{"formula": "La3Pt4Ge4", "sg": "Immm", "xc": "DFT-r2SCAN", "cell length a [Å]": 4.316, "length of lattice vector b [Å]": 4.367, "unit-cell parameter c [Å]": 24.99}
{"formula": "CaGeTe2", "sg": "R-3m", "case": "phosphorus dopant on a tellurium site (P_Te), substitution level 1/14", "xc": "DFT (LDA)", "remark": "doubtful: it includes the strain energy of another functional's geometry", "ΔE_sub [eV]": 1.3}
{"formula": "V3Ag2SbS6", "sg": "P-62m", "case": "neutral Sb-on-Ag antisite, 36-atom cell", "xc": "MS0", "average DOS within approximately ±0.4 eV of the Fermi level [states/eV per atom]": 0.390}
{"formula": "TiMnRh2 (110)", "sg": "P4/mmm", "case": "6.5 Å thin film", "xc": "DFT-r2SCAN", "average DOS within approximately ±0.2 eV of the Fermi level [states/eV per atom]": 0.614, "largest atomic spin magnetic moment [μB]": 4.089}
{"formula": "calcium dichloride", "sg": "P42/mnm", "xc": "DFT-r2SCAN", "cell length a [Å]": 6.404, "unit-cell parameter c [Å]": 4.166}
{"formula": "Cs4Na2Li2TeSe3", "sg": "Fmm2", "xc": "DFT-PBEsol", "average nearest-neighbor distance around Se (CN = 4) [Å]": 2.842}
{"formula": "Ni2SnTe2", "sg": "P63/mmc", "case": "nanosheet, 1 layer thick", "xc": "r2SCAN+D3(BJ)", "average nearest-neighbour interatomic distance [Å]": 2.548, "z_max − z_min of the atomic positions [Å]": 5.317, "cell length a [Å]": 3.788}
{"formula": "YAgSn", "case": "(10-10) film, about 8 Å thick, with Zn for the outermost Ag", "xc": "SOGGA", "electron work function [eV]": 4.5}
{"formula": "Ge3Te4", "sg": "C2/m", "case": "(110) surface, 11.4 Å film", "xc": "DFT (LDA)", "remark": "doubtful: it includes the strain energy of another functional's geometry", "surface energy [J m-2]": 0.4}
{"formula": "ZrCuSiP", "sg": "P4/nmm", "case": "neutral phosphorus-on-silicon antisite defect (P_Si), pure-element reservoirs, 32-atom supercell", "xc": "DFT-r2SCAN", "formation energy [eV]": -0.4}
{"formula": "La3Zn8GaIn3", "sg": "P1", "case": "dopants far apart", "xc": "r2SCAN+SOC", "average DOS within approximately ±0.4 eV of the Fermi level [states/eV per atom]": 0.386}
{"formula": "EuSe2", "sg": "Immm", "xc": "PET-OMat-S (machine-learned potential)", "formation energy from the elements [eV atom⁻¹]": -1.3}